Computed values

Cl3CoK in P6_3/mmc was studied in r²SCAN+U, where its electron density of states mass equals 18 m_e, its effective density of conduction states at 300 K equals 1.9e+21 per cm³, its distance to the next conduction band of its spin equals 0.00 eV, its hole mass equals 3.0 m_e, its hole density of states mass equals 5.1 m_e and its effective density of valence states at 300 K equals 2.9e+20 per cm³.